Relaxed structures from a DFT study of Be on Si's site at the Si core of the basal 30° Shockley partial in SiC (P63mc)

They can include metastable forms and reference structures, such as a clean host or a free molecule. Learned potentials proposed many of the starting structures, and made any amorphous part.

The defect in the perfect supercell (BeC448Si447, net moment 2 μB), relaxed in r2SCAN with forces of up to 0.21 eV/Å left:
896
Lattice="18.6574 -20.1532 -1.5388 18.6574 20.1532 1.5388 0 0 12.3107" pbc="T T T"
Si 17.787 -17.646 -0.021
C 17.768 -15.739 0.002
Si 15.997 -15.117 -0.002
Si 21.321 -15.117 -0.001
C 15.992 -13.226 -0.001
C 21.323 -13.226 0.001
Si 14.216 -12.596 -0.001
Si 19.546 -12.597 -0.001
Si 24.876 -12.597 0.001
C 14.215 -10.701 0
C 19.546 -10.701 0
C 24.877 -10.701 0
Si 10.661 -10.078 0
Si 15.992 -10.078 0
Si 21.323 -10.078 0
Si 26.653 -10.078 0
C 10.661 -8.189 0
C 15.992 -8.189 0
C 21.323 -8.189 0
C 26.654 -8.189 0
Si 7.107 -7.558 0.001
Si 12.438 -7.558 0
Si 17.769 -7.558 0
Si 23.1 -7.558 0
Si 28.431 -7.559 -0.001
C 7.106 -5.664 0.001
C 12.437 -5.663 0
C 17.769 -5.663 0
C 23.1 -5.663 0
C 28.431 -5.664 -0.001
Si 5.329 -5.039 0.002
Si 10.66 -5.04 0.001
Si 15.992 -5.04 0
Si 21.323 -5.04 0
Si 26.654 -5.04 -0.001
Si 31.986 -5.041 -0.002
C 5.33 -3.151 0.002
C 10.66 -3.151 0.001
C 15.992 -3.151 0
C 21.323 -3.151 0
C 26.655 -3.151 -0.001
C 31.987 -3.152 -0.002
Si 3.549 -2.518 0.003
Si 8.883 -2.52 0.002
Si 14.215 -2.52 0.001
Si 19.546 -2.52 0
Si 24.878 -2.52 -0.001
Si 30.211 -2.52 -0.002
C 35.422 -0.672 -0.007
C 3.553 -0.626 0.006
C 8.884 -0.625 0.003
C 14.215 -0.625 0.001
C 19.547 -0.625 0
C 24.878 -0.625 -0.001
C 30.212 -0.625 -0.002
Si 5.325 -0.001 0.006
Si 10.66 -0.002 0.002
Si 15.992 -0.002 0.001
Si 21.324 -0.002 0
Si 26.656 -0.001 -0.001
Be 0.177 0.101 0.038
C 18.659 -18.266 1.535
Si 20.433 -17.636 1.537
C 15.104 -15.738 1.538
C 20.434 -15.739 1.54
Si 18.657 -15.117 1.535
C 13.327 -13.227 1.538
C 18.658 -13.226 1.539
C 23.988 -13.227 1.54
Si 16.881 -12.596 1.537
Si 22.211 -12.596 1.539
C 11.55 -10.701 1.539
C 16.881 -10.701 1.538
C 22.211 -10.701 1.539
Si 13.327 -10.078 1.539
Si 18.658 -10.078 1.538
Si 23.988 -10.078 1.539
C 7.996 -8.19 1.539
C 13.326 -8.189 1.539
C 18.657 -8.188 1.539
C 23.988 -8.189 1.539
C 29.319 -8.19 1.538
Si 9.772 -7.558 1.539
Si 15.103 -7.558 1.539
Si 20.434 -7.558 1.539
Si 25.765 -7.558 1.538
C 9.772 -5.663 1.54
C 15.103 -5.663 1.539
C 20.434 -5.663 1.538
C 25.766 -5.663 1.538
C 31.097 -5.664 1.537
Si 7.994 -5.039 1.54
Si 13.326 -5.04 1.539
Si 18.657 -5.04 1.539
Si 23.989 -5.04 1.538
Si 29.32 -5.04 1.537
C 7.995 -3.151 1.541
C 13.326 -3.151 1.54
C 18.658 -3.151 1.539
C 23.989 -3.151 1.538
C 29.321 -3.151 1.537
Si 6.217 -2.519 1.541
Si 11.549 -2.52 1.54
Si 16.88 -2.52 1.539
Si 22.212 -2.52 1.538
Si 27.544 -2.52 1.537
Si 32.879 -2.522 1.535
C 0.887 -0.633 1.538
C 6.219 -0.625 1.542
C 11.549 -0.625 1.541
C 16.881 -0.625 1.539
C 22.212 -0.625 1.538
C 27.545 -0.625 1.537
C 32.876 -0.626 1.537
Si 2.637 -0.005 1.541
Si 7.994 -0.001 1.542
Si 13.326 -0.002 1.54
Si 18.658 -0.002 1.539
Si 23.99 -0.001 1.538
Si 29.322 -0.001 1.537
C 2.663 1.887 1.54
C 7.995 1.887 1.541
C 13.326 1.887 1.54
C 18.658 1.887 1.539
C 23.989 1.887 1.538
C 29.321 1.887 1.537
C 34.654 1.893 1.537
Si 4.435 2.517 1.541
Si 9.771 2.518 1.54
Si 15.103 2.518 1.539
Si 20.435 2.518 1.539
Si 25.766 2.518 1.538
Si 31.099 2.519 1.537
C 4.442 4.413 1.541
C 9.772 4.413 1.54
C 15.103 4.412 1.539
C 20.434 4.412 1.539
C 25.766 4.413 1.538
C 31.097 4.413 1.537
Si 7.995 5.037 1.54
Si 13.326 5.036 1.539
Si 18.657 5.036 1.539
Si 23.989 5.037 1.538
Si 29.32 5.037 1.537
C 7.996 6.926 1.54
C 13.326 6.925 1.539
C 18.657 6.924 1.539
C 23.988 6.925 1.539
C 29.319 6.926 1.538
Si 11.549 7.556 1.539
Si 16.88 7.555 1.539
Si 22.211 7.556 1.539
Si 27.542 7.557 1.538
C 16.88 9.449 1.539
C 11.55 9.45 1.539
C 22.211 9.45 1.539
C 27.542 9.451 1.539
Si 13.326 10.074 1.539
Si 18.657 10.073 1.539
Si 23.988 10.075 1.539
C 13.327 11.962 1.538
C 18.657 11.96 1.539
C 23.988 11.963 1.54
Si 15.104 12.592 1.538
Si 20.434 12.593 1.54
C 15.104 14.486 1.538
C 20.434 14.486 1.54
Si 18.658 15.111 1.539
C 18.659 16.995 1.541
Si 16.887 17.621 1.534
Si 34.669 0.014 1.551
Si 0.011 -0.002 3.049
Si 17.772 -17.635 3.072
C 17.769 -15.739 3.077
Si 15.994 -15.115 3.076
Si 21.321 -15.116 3.077
C 15.992 -13.226 3.077
C 21.323 -13.227 3.078
Si 14.216 -12.596 3.077
Si 19.546 -12.596 3.077
Si 24.876 -12.597 3.078
C 14.215 -10.701 3.077
C 19.546 -10.701 3.077
C 24.877 -10.701 3.078
Si 10.661 -10.078 3.078
Si 15.992 -10.078 3.077
Si 21.323 -10.078 3.078
Si 26.653 -10.078 3.078
C 10.661 -8.189 3.078
C 15.992 -8.189 3.078
C 21.323 -8.188 3.077
C 26.654 -8.189 3.077
Si 7.107 -7.558 3.078
Si 12.438 -7.558 3.078
Si 17.769 -7.558 3.078
Si 23.1 -7.558 3.077
Si 28.431 -7.559 3.077
C 7.107 -5.664 3.079
C 12.438 -5.663 3.078
C 17.769 -5.663 3.078
C 23.1 -5.663 3.077
C 28.431 -5.664 3.076
Si 5.329 -5.039 3.078
Si 10.66 -5.04 3.078
Si 15.992 -5.04 3.078
Si 21.323 -5.04 3.077
Si 26.654 -5.04 3.077
Si 31.986 -5.041 3.076
C 5.329 -3.151 3.08
C 10.66 -3.151 3.079
C 15.992 -3.151 3.078
C 21.323 -3.151 3.077
C 26.655 -3.151 3.076
C 31.986 -3.152 3.075
Si 3.55 -2.517 3.076
Si 8.883 -2.52 3.079
Si 14.214 -2.52 3.078
Si 19.546 -2.52 3.078
Si 24.878 -2.52 3.077
Si 30.21 -2.521 3.075
C 3.556 -0.624 3.081
C 8.883 -0.625 3.081
C 14.215 -0.625 3.079
C 19.547 -0.625 3.078
C 24.878 -0.625 3.077
C 30.211 -0.626 3.075
C 35.542 -0.626 3.081
Si 5.327 0 3.081
Si 10.66 -0.001 3.08
Si 15.992 -0.002 3.078
Si 21.324 -0.002 3.078
Si 26.655 -0.001 3.076
Si 31.989 0.002 3.08
C 5.33 1.888 3.08
C 10.66 1.887 3.079
C 15.992 1.887 3.078
C 21.323 1.887 3.077
C 26.655 1.887 3.076
C 31.987 1.889 3.076
Si 7.105 2.518 3.079
Si 12.437 2.518 3.079
Si 17.769 2.518 3.078
Si 23.1 2.518 3.077
Si 28.432 2.519 3.076
Si 33.766 2.522 3.075
C 7.107 4.413 3.079
C 12.438 4.412 3.078
C 17.769 4.412 3.078
C 23.1 4.412 3.077
C 28.431 4.413 3.076
Si 5.329 5.036 3.078
Si 10.66 5.036 3.079
Si 15.992 5.036 3.078
Si 21.323 5.036 3.077
Si 26.654 5.037 3.077
Si 31.986 5.038 3.076
C 10.661 6.925 3.078
C 15.992 6.924 3.078
C 21.323 6.925 3.078
C 26.654 6.925 3.077
Si 8.884 7.556 3.078
Si 14.215 7.555 3.078
Si 19.546 7.555 3.078
Si 24.877 7.556 3.078
Si 30.208 7.557 3.077
C 14.215 9.45 3.078
C 19.546 9.45 3.078
C 8.884 9.451 3.078
C 24.877 9.451 3.078
Si 10.661 10.074 3.078
Si 15.992 10.073 3.078
Si 21.323 10.074 3.078
Si 26.653 10.075 3.078
C 15.992 11.961 3.077
C 21.323 11.962 3.078
Si 12.439 12.594 3.077
Si 17.77 12.592 3.078
Si 23.099 12.595 3.079
C 17.769 14.485 3.078
C 23.099 14.488 3.079
Si 15.994 15.108 3.078
Si 21.321 15.116 3.078
C 15.994 16.993 3.08
C 21.32 16.999 3.078
Si 19.544 17.666 3.071
Si 18.654 -20.151 4.616
C 18.656 -18.264 4.615
Si 20.434 -17.635 4.618
C 15.104 -15.739 4.615
C 20.434 -15.739 4.617
Si 18.657 -15.116 4.616
C 13.327 -13.227 4.616
C 18.658 -13.226 4.616
C 23.988 -13.227 4.617
Si 16.881 -12.596 4.616
Si 22.211 -12.596 4.617
C 11.55 -10.701 4.616
C 16.881 -10.701 4.616
C 22.211 -10.701 4.617
Si 13.327 -10.078 4.616
Si 18.658 -10.077 4.616
Si 23.988 -10.078 4.617
C 7.996 -8.189 4.617
C 13.326 -8.189 4.617
C 18.657 -8.188 4.616
C 23.988 -8.189 4.616
C 29.319 -8.19 4.616
Si 9.772 -7.558 4.617
Si 15.103 -7.558 4.617
Si 20.434 -7.558 4.616
Si 25.765 -7.558 4.616
C 9.772 -5.663 4.617
C 15.103 -5.663 4.617
C 20.434 -5.663 4.616
C 25.766 -5.663 4.616
C 31.096 -5.664 4.615
Si 7.994 -5.04 4.617
Si 13.326 -5.04 4.617
Si 18.657 -5.04 4.616
Si 23.989 -5.04 4.616
Si 29.32 -5.04 4.615
C 7.994 -3.151 4.618
C 13.326 -3.151 4.617
C 18.657 -3.151 4.617
C 23.989 -3.151 4.616
C 29.32 -3.151 4.614
Si 6.216 -2.52 4.618
Si 11.548 -2.52 4.618
Si 16.88 -2.52 4.617
Si 22.212 -2.52 4.616
Si 27.543 -2.52 4.615
Si 32.875 -2.52 4.614
C 0.885 -0.624 4.617
C 6.218 -0.625 4.621
C 11.549 -0.625 4.619
C 16.881 -0.625 4.617
C 22.212 -0.625 4.616
C 27.544 -0.625 4.615
C 32.874 -0.625 4.615
Si 2.661 -0.001 4.617
Si 7.994 -0.001 4.62
Si 13.326 -0.002 4.618
Si 18.658 -0.002 4.617
Si 23.99 -0.001 4.616
Si 29.322 -0.001 4.615
Si 34.654 0 4.615
C 2.665 1.888 4.618
C 7.995 1.888 4.619
C 13.326 1.887 4.617
C 18.658 1.887 4.617
C 23.989 1.887 4.616
C 29.321 1.887 4.614
C 34.651 1.888 4.614
Si 4.44 2.518 4.618
Si 9.771 2.518 4.618
Si 15.103 2.518 4.617
Si 20.435 2.518 4.616
Si 25.766 2.518 4.615
Si 31.098 2.52 4.615
C 4.442 4.413 4.618
C 9.772 4.413 4.617
C 15.103 4.412 4.617
C 20.434 4.412 4.616
C 25.766 4.413 4.616
C 31.096 4.414 4.615
Si 7.995 5.037 4.617
Si 13.326 5.036 4.617
Si 18.657 5.036 4.617
Si 23.989 5.037 4.616
Si 29.32 5.037 4.615
C 7.996 6.926 4.617
C 13.326 6.925 4.617
C 18.657 6.924 4.617
C 23.988 6.925 4.616
C 29.319 6.926 4.616
Si 11.549 7.556 4.617
Si 16.881 7.555 4.617
Si 22.211 7.556 4.617
Si 27.542 7.557 4.616
C 16.881 9.45 4.617
C 11.55 9.45 4.617
C 22.211 9.45 4.617
C 27.542 9.451 4.617
Si 13.327 10.074 4.616
Si 18.658 10.074 4.617
Si 23.988 10.075 4.617
C 13.327 11.962 4.616
C 18.658 11.961 4.617
C 23.988 11.963 4.617
Si 15.104 12.592 4.617
Si 20.434 12.595 4.617
C 15.104 14.486 4.617
C 20.434 14.488 4.617
Si 18.658 15.116 4.615
C 18.657 17 4.615
Si 16.885 17.634 4.614
Si 17.771 -17.634 6.158
C 17.769 -15.738 6.154
Si 15.993 -15.115 6.154
Si 21.321 -15.116 6.157
C 15.992 -13.226 6.154
C 21.323 -13.227 6.156
Si 14.216 -12.596 6.155
Si 19.546 -12.596 6.155
Si 24.876 -12.597 6.156
C 14.215 -10.701 6.155
C 19.546 -10.7 6.155
C 24.877 -10.701 6.155
Si 10.661 -10.078 6.155
Si 15.992 -10.078 6.155
Si 21.323 -10.078 6.155
Si 26.653 -10.078 6.155
C 10.661 -8.189 6.156
C 15.992 -8.188 6.155
C 21.323 -8.188 6.155
C 26.654 -8.189 6.155
Si 7.107 -7.558 6.156
Si 12.438 -7.558 6.156
Si 17.769 -7.558 6.155
Si 23.1 -7.558 6.155
Si 28.431 -7.559 6.155
C 7.106 -5.663 6.156
C 12.437 -5.663 6.156
C 17.769 -5.663 6.155
C 23.1 -5.663 6.155
C 28.431 -5.664 6.154
Si 5.329 -5.039 6.157
Si 10.66 -5.04 6.156
Si 15.992 -5.04 6.155
Si 21.323 -5.04 6.155
Si 26.654 -5.04 6.154
Si 31.985 -5.04 6.154
C 5.329 -3.151 6.158
C 10.66 -3.151 6.157
C 15.992 -3.151 6.156
C 21.323 -3.151 6.155
C 26.655 -3.151 6.154
C 31.985 -3.152 6.153
Si 3.55 -2.519 6.157
Si 8.882 -2.52 6.157
Si 14.214 -2.52 6.156
Si 19.546 -2.52 6.155
Si 24.878 -2.52 6.154
Si 30.209 -2.52 6.153
C 3.551 -0.625 6.16
C 8.882 -0.625 6.159
C 14.215 -0.625 6.156
C 19.547 -0.625 6.155
C 24.878 -0.625 6.154
C 30.209 -0.625 6.153
C 35.537 -0.625 6.153
Si 5.327 0 6.16
Si 10.66 -0.001 6.158
Si 15.992 -0.002 6.156
Si 21.324 -0.002 6.155
Si 26.655 -0.001 6.154
Si 31.986 0 6.153
C 5.329 1.888 6.158
C 10.66 1.887 6.157
C 15.992 1.887 6.156
C 21.323 1.887 6.155
C 26.655 1.887 6.154
C 31.985 1.888 6.153
Si 7.106 2.519 6.157
Si 12.437 2.518 6.157
Si 17.769 2.518 6.156
Si 23.1 2.518 6.155
Si 28.432 2.519 6.154
Si 33.764 2.52 6.153
C 7.107 4.413 6.157
C 12.438 4.413 6.156
C 17.769 4.412 6.155
C 23.1 4.413 6.155
C 28.431 4.413 6.154
Si 5.329 5.037 6.157
Si 10.66 5.036 6.156
Si 15.992 5.036 6.155
Si 21.323 5.036 6.155
Si 26.654 5.037 6.154
Si 31.985 5.038 6.154
C 10.661 6.925 6.156
C 15.992 6.924 6.155
C 21.323 6.925 6.155
C 26.654 6.925 6.155
Si 8.884 7.556 6.156
Si 14.215 7.556 6.155
Si 19.546 7.556 6.155
Si 24.877 7.557 6.155
Si 30.208 7.557 6.155
C 19.546 9.45 6.156
C 8.884 9.451 6.155
C 14.215 9.45 6.155
C 24.877 9.451 6.156
Si 10.661 10.074 6.155
Si 15.992 10.074 6.155
Si 21.323 10.075 6.156
Si 26.653 10.075 6.156
C 15.992 11.962 6.155
C 21.323 11.963 6.156
Si 12.439 12.594 6.155
Si 17.77 12.594 6.155
Si 23.099 12.595 6.156
C 17.769 14.488 6.155
C 23.099 14.489 6.157
Si 15.993 15.113 6.154
Si 21.321 15.115 6.156
C 15.993 17.001 6.153
C 21.321 17.002 6.157
Si 19.545 17.638 6.152
C 18.656 -18.263 7.693
Si 20.431 -17.635 7.7
C 15.103 -15.738 7.692
C 20.434 -15.739 7.695
Si 18.655 -15.116 7.696
C 13.327 -13.226 7.693
C 18.658 -13.226 7.693
C 23.988 -13.227 7.695
Si 16.881 -12.596 7.694
Si 22.21 -12.596 7.695
C 11.55 -10.701 7.694
C 16.88 -10.701 7.694
C 22.211 -10.701 7.694
Si 13.327 -10.077 7.694
Si 18.658 -10.078 7.694
Si 23.988 -10.078 7.694
C 7.996 -8.189 7.695
C 13.326 -8.189 7.694
C 18.657 -8.188 7.694
C 23.988 -8.189 7.694
C 29.319 -8.19 7.694
Si 9.772 -7.558 7.695
Si 15.103 -7.558 7.694
Si 20.434 -7.558 7.694
Si 25.765 -7.558 7.694
C 9.772 -5.663 7.695
C 15.103 -5.663 7.694
C 20.434 -5.663 7.694
C 25.766 -5.663 7.693
C 31.096 -5.664 7.693
Si 7.994 -5.039 7.695
Si 13.326 -5.04 7.695
Si 18.657 -5.04 7.694
Si 23.989 -5.04 7.693
Si 29.32 -5.04 7.693
C 7.994 -3.151 7.696
C 13.326 -3.151 7.695
C 18.658 -3.151 7.694
C 23.989 -3.151 7.693
C 29.32 -3.151 7.693
Si 6.215 -2.52 7.697
Si 11.549 -2.52 7.695
Si 16.88 -2.52 7.694
Si 22.212 -2.52 7.694
Si 27.543 -2.52 7.693
Si 32.874 -2.52 7.692
C 0.884 -0.624 7.693
C 6.215 -0.625 7.699
C 11.549 -0.625 7.696
C 16.881 -0.625 7.695
C 22.212 -0.625 7.694
C 27.544 -0.625 7.693
C 32.873 -0.625 7.69
Si 2.659 0.001 7.702
Si 7.994 0 7.699
Si 13.326 -0.002 7.696
Si 18.658 -0.002 7.694
Si 23.99 -0.001 7.694
Si 29.321 -0.001 7.692
Si 34.651 0.001 7.69
C 2.664 1.889 7.697
C 7.994 1.887 7.697
C 13.326 1.887 7.695
C 18.658 1.887 7.694
C 23.989 1.887 7.693
C 29.32 1.887 7.692
C 34.65 1.889 7.691
Si 4.44 2.519 7.697
Si 9.771 2.518 7.696
Si 15.103 2.518 7.695
Si 20.435 2.518 7.694
Si 25.766 2.518 7.693
Si 31.098 2.52 7.692
C 4.442 4.414 7.696
C 9.772 4.413 7.695
C 15.103 4.412 7.694
C 20.434 4.412 7.694
C 25.766 4.413 7.693
C 31.096 4.414 7.692
Si 7.995 5.037 7.695
Si 13.326 5.036 7.695
Si 18.657 5.036 7.694
Si 23.989 5.037 7.694
Si 29.32 5.037 7.693
C 7.996 6.926 7.695
C 13.326 6.925 7.694
C 18.657 6.924 7.694
C 23.988 6.925 7.694
C 29.319 6.926 7.693
Si 11.549 7.556 7.695
Si 16.881 7.555 7.694
Si 22.211 7.556 7.694
Si 27.542 7.557 7.694
C 16.881 9.45 7.694
C 11.55 9.451 7.694
C 22.211 9.45 7.694
C 27.542 9.451 7.694
Si 13.327 10.074 7.694
Si 18.658 10.074 7.694
Si 23.988 10.075 7.694
C 13.327 11.963 7.694
C 18.657 11.962 7.694
C 23.988 11.964 7.695
Si 15.104 12.594 7.694
Si 20.434 12.595 7.695
C 15.104 14.488 7.693
C 20.434 14.489 7.695
Si 18.657 15.114 7.694
C 18.657 17.002 7.694
Si 16.881 17.634 7.692
C 17.767 -15.737 9.229
Si 15.996 -15.116 9.231
Si 21.321 -15.117 9.236
C 15.991 -13.226 9.232
C 21.323 -13.226 9.233
Si 14.216 -12.596 9.232
Si 19.545 -12.597 9.233
Si 24.876 -12.597 9.234
C 14.215 -10.701 9.233
C 19.546 -10.701 9.233
C 24.877 -10.701 9.233
Si 10.661 -10.078 9.233
Si 15.992 -10.078 9.233
Si 21.323 -10.078 9.233
Si 26.653 -10.078 9.233
C 10.661 -8.189 9.233
C 15.992 -8.189 9.233
C 21.323 -8.189 9.233
C 26.654 -8.189 9.233
Si 7.107 -7.558 9.234
Si 12.438 -7.558 9.233
Si 17.769 -7.558 9.233
Si 23.1 -7.558 9.233
Si 28.431 -7.559 9.232
C 7.106 -5.663 9.234
C 12.437 -5.663 9.233
C 17.769 -5.663 9.233
C 23.1 -5.663 9.232
C 28.431 -5.664 9.232
Si 5.328 -5.039 9.235
Si 10.66 -5.04 9.234
Si 15.992 -5.04 9.233
Si 21.323 -5.04 9.233
Si 26.654 -5.04 9.232
Si 31.985 -5.041 9.231
C 5.328 -3.151 9.236
C 10.66 -3.151 9.234
C 15.992 -3.151 9.233
C 21.323 -3.151 9.233
C 26.655 -3.151 9.232
C 31.985 -3.152 9.231
Si 3.547 -2.518 9.238
Si 8.882 -2.52 9.235
Si 14.214 -2.52 9.234
Si 19.546 -2.52 9.233
Si 24.878 -2.52 9.232
Si 30.209 -2.521 9.231
C 3.55 -0.625 9.239
C 8.883 -0.625 9.236
C 14.215 -0.625 9.234
C 19.547 -0.625 9.233
C 24.878 -0.625 9.232
C 30.209 -0.626 9.231
C 35.537 -0.627 9.224
Si 5.327 0.002 9.243
Si 10.66 -0.001 9.235
Si 15.992 -0.002 9.234
Si 21.324 -0.002 9.233
Si 26.655 -0.001 9.232
Si 31.987 0.002 9.226
C 5.329 1.888 9.237
C 10.66 1.887 9.235
C 15.992 1.887 9.233
C 21.323 1.887 9.233
C 26.655 1.887 9.232
C 31.986 1.889 9.23
Si 7.105 2.519 9.236
Si 12.437 2.518 9.234
Si 17.769 2.518 9.233
Si 23.1 2.518 9.232
Si 28.432 2.519 9.232
Si 33.765 2.522 9.232
C 7.107 4.413 9.234
C 12.438 4.412 9.234
C 17.769 4.412 9.233
C 23.1 4.413 9.232
C 28.431 4.413 9.232
Si 5.329 5.037 9.235
Si 10.66 5.036 9.234
Si 15.992 5.036 9.233
Si 21.323 5.036 9.233
Si 26.654 5.037 9.232
Si 31.985 5.038 9.231
C 10.661 6.925 9.233
C 15.992 6.924 9.233
C 21.323 6.925 9.233
C 26.654 6.925 9.233
Si 8.884 7.556 9.234
Si 14.215 7.556 9.233
Si 19.546 7.556 9.233
Si 24.877 7.557 9.233
Si 30.208 7.557 9.232
C 14.215 9.45 9.233
C 19.546 9.45 9.233
C 8.884 9.451 9.233
C 24.877 9.451 9.233
Si 10.661 10.074 9.233
Si 15.992 10.073 9.233
Si 21.323 10.075 9.233
Si 26.653 10.075 9.233
C 15.992 11.962 9.232
C 21.323 11.963 9.233
Si 12.439 12.594 9.232
Si 17.769 12.594 9.233
Si 23.099 12.595 9.234
C 17.769 14.488 9.233
C 23.098 14.49 9.234
Si 15.993 15.113 9.231
Si 21.321 15.114 9.235
C 15.991 17.001 9.23
C 21.32 17.002 9.236
Si 19.543 17.636 9.236
Si 17.784 -17.644 9.254
Si 0.001 0.004 9.261
C 18.653 -18.262 10.766
Si 20.409 -17.643 10.776
C 15.105 -15.74 10.77
C 20.437 -15.737 10.773
Si 18.657 -15.121 10.771
C 13.327 -13.227 10.771
C 18.657 -13.227 10.771
C 23.988 -13.227 10.773
Si 16.882 -12.597 10.771
Si 22.21 -12.597 10.772
C 11.55 -10.702 10.772
C 16.88 -10.701 10.771
C 22.211 -10.701 10.772
Si 13.327 -10.078 10.772
Si 18.657 -10.078 10.772
Si 23.988 -10.078 10.772
C 7.996 -8.189 10.772
C 13.326 -8.189 10.772
C 18.657 -8.188 10.772
C 23.988 -8.189 10.772
C 29.319 -8.19 10.771
Si 9.772 -7.558 10.772
Si 15.103 -7.558 10.772
Si 20.434 -7.558 10.772
Si 25.765 -7.558 10.771
C 9.772 -5.663 10.773
C 15.103 -5.663 10.772
C 20.434 -5.663 10.771
C 25.766 -5.663 10.771
C 31.097 -5.665 10.771
Si 7.994 -5.039 10.773
Si 13.326 -5.04 10.772
Si 18.657 -5.04 10.772
Si 23.989 -5.04 10.771
Si 29.32 -5.04 10.771
C 7.994 -3.151 10.774
C 13.326 -3.151 10.773
C 18.658 -3.151 10.772
C 23.989 -3.151 10.771
C 29.321 -3.151 10.771
Si 6.216 -2.519 10.775
Si 11.549 -2.52 10.773
Si 16.88 -2.52 10.772
Si 22.212 -2.52 10.771
Si 27.544 -2.52 10.771
Si 32.878 -2.522 10.769
C 0.891 -0.639 10.751
C 6.218 -0.625 10.777
C 11.549 -0.625 10.774
C 16.881 -0.625 10.772
C 22.212 -0.625 10.772
C 27.545 -0.625 10.771
C 32.873 -0.626 10.767
Si 2.64 0.003 10.794
Si 7.994 -0.001 10.776
Si 13.326 -0.002 10.773
Si 18.658 -0.002 10.772
Si 23.99 -0.001 10.771
Si 29.322 -0.001 10.771
Si 34.664 0.015 10.756
C 2.663 1.89 10.775
C 7.995 1.887 10.774
C 13.326 1.887 10.773
C 18.658 1.887 10.772
C 23.989 1.887 10.771
C 29.321 1.887 10.77
C 34.651 1.894 10.767
Si 4.436 2.519 10.777
Si 9.771 2.518 10.774
Si 15.103 2.518 10.772
Si 20.435 2.518 10.772
Si 25.766 2.518 10.771
Si 31.098 2.519 10.77
C 4.442 4.414 10.773
C 9.772 4.413 10.773
C 15.103 4.412 10.772
C 20.434 4.412 10.772
C 25.766 4.413 10.771
C 31.097 4.413 10.77
Si 7.995 5.037 10.773
Si 13.326 5.036 10.772
Si 18.657 5.036 10.772
Si 23.989 5.037 10.771
Si 29.32 5.037 10.771
C 7.996 6.926 10.773
C 13.326 6.925 10.772
C 18.657 6.924 10.772
C 23.988 6.925 10.772
C 29.319 6.926 10.771
Si 11.549 7.556 10.772
Si 16.88 7.555 10.772
Si 22.211 7.556 10.772
Si 27.542 7.557 10.771
C 16.881 9.45 10.772
C 11.55 9.45 10.772
C 22.211 9.45 10.772
C 27.542 9.451 10.772
Si 13.326 10.074 10.772
Si 18.657 10.074 10.772
Si 23.988 10.075 10.772
C 13.327 11.962 10.771
C 18.657 11.961 10.771
C 23.988 11.963 10.772
Si 15.104 12.592 10.771
Si 20.434 12.595 10.773
C 15.103 14.486 10.769
C 20.433 14.488 10.773
Si 18.657 15.114 10.773
C 18.654 16.999 10.773
Si 16.882 17.632 10.769
Si 31.992 0.001 12.308
C 5.329 1.887 12.313
C 10.66 1.887 12.312
C 15.992 1.887 12.311
C 21.323 1.887 12.31
C 26.655 1.887 12.31
C 31.987 1.888 12.308
Si 7.104 2.518 12.313
Si 12.437 2.518 12.312
Si 17.769 2.518 12.311
Si 23.1 2.518 12.31
Si 28.432 2.519 12.309
Si 33.766 2.518 12.308
C 7.107 4.413 12.312
C 12.438 4.412 12.311
C 17.769 4.412 12.311
C 23.1 4.412 12.31
C 28.431 4.413 12.309
Si 5.329 5.037 12.312
Si 10.66 5.036 12.312
Si 15.992 5.036 12.311
Si 21.323 5.036 12.31
Si 26.654 5.037 12.31
Si 31.987 5.037 12.309
C 10.661 6.925 12.311
C 15.992 6.924 12.311
C 21.323 6.925 12.311
C 26.654 6.925 12.31
Si 8.884 7.556 12.311
Si 14.215 7.555 12.311
Si 19.546 7.555 12.311
Si 24.877 7.556 12.31
Si 30.208 7.557 12.31
C 14.215 9.45 12.31
C 19.546 9.45 12.311
C 8.884 9.451 12.311
C 24.877 9.451 12.311
Si 10.661 10.074 12.311
Si 15.992 10.073 12.31
Si 21.323 10.074 12.311
Si 26.653 10.075 12.311
C 15.992 11.961 12.31
C 21.322 11.962 12.311
Si 12.439 12.594 12.31
Si 17.769 12.592 12.311
Si 23.099 12.595 12.312
C 17.769 14.484 12.311
C 23.098 14.488 12.312
Si 15.993 15.107 12.308
Si 21.32 15.114 12.313
C 15.992 16.992 12.304
C 21.32 16.999 12.316
Si 19.54 17.656 12.315
